Simulation summary

[DFT-r2SCAN] tetragonal Ga1 O6 Rh1 Ta1 in P42nm: mean spins with what they induce (Rh) = 1 μB
[DFT-r2SCAN] trigonal In1 Ir1 O6 Sr1 in P-31c: mean spins with what they induce (Ir) = 1.97 μB
[DFT-r2SCAN] monoclinic Cr1 Cu1 S4 Ti1 in Cm: mean spins with what they induce (Cr) = 3 μB
[r2SCAN+U] monoclinic Al1 B2 Mn1 O8 Pb2 in P21/c: mean spins with what they induce (Mn) = 4 μB
[DFT-r2SCAN] tetragonal Al5 Sc2 Zr1 in I4/mmm: mean spins with what they induce (Sc) = 0.31 μB
[r2SCAN+U] FrCoAlF6 in Imma: mean spins with what they induce (Co) = 3 μB
[r2SCAN+U+rVV10] cubic Cl6 Cs2 Mg1 Mn1 in Fm-3m: mean spins with what they induce (Mn) = 5 μB
[DFT-r2SCAN] Ti2PtAuAl2 in P-6m2: mean spins with what they induce (Ti) = 0.88 μB
[r2SCAN+U] rhombohedral F6 Fe1 Rh1 in R-3: mean spins with what they induce (Fe) = 5 μB
[DFT-r2SCAN] tetragonal B1 Co1 in I41/amd: mean spins with what they induce (Co) = 0.31 μB
[DFT-r2SCAN] cubic Ir2 O7 Sr2 in Fd-3m: mean spins with what they induce (Ir) = 0.40 μB
[r2SCAN+U] GdCrO4 in I4122: mean spins with what they induce (Gd) = 7 μB, mean spins with what they induce (Cr) = 1 μB
[r2SCAN+U] MnInF6 in P-1: mean spins with what they induce (Mn) = 4 μB
[DFT-r2SCAN] NaPr2OsO6 in P21/c: mean spins with what they induce (Os) = 3 μB
[DFT-r2SCAN] SnTcF6 in R-3: mean spins with what they induce (Tc) = 3 μB
[DFT-r2SCAN] hexagonal Fe1 Ga1 La3 S7 in P63: mean spins with what they induce (Fe) = 3.88 μB
[r2SCAN+U] monoclinic C1 Mn1 Na1 O7 P1 in P21: mean spins with what they induce (Mn) = 3 μB
[DFT-r2SCAN] Sc2Co3Al in R-3m: mean spins with what they induce (Co) = 1.21 μB
[r2SCAN+U] maxwellite-type NaFe(SO4)F: mean spins with what they induce (Fe) = 4 μB
[DFT-r2SCAN] rhombohedral Bi1 Fe1 O3 in R-3c: mean spins with what they induce (Fe) = 4.72 μB
[DFT-r2SCAN] rhombohedral Ba2 Gd1 O6 Sb1 in R-3: mean spins with what they induce (Gd) = 7 μB
[r2SCAN+U] rhombohedral Ag6 F8 Ni1 in R-3: mean spins with what they induce (Ni) = 2 μB
[r2SCAN+U] EuIn2Se2S2 in Cccm: mean spins with what they induce (Eu) = 6.98 μB
[DFT-r2SCAN] orthorhombic Fe1 Sn1 Ti1 in Pnma: mean spins with what they induce (Fe) = 2.05 μB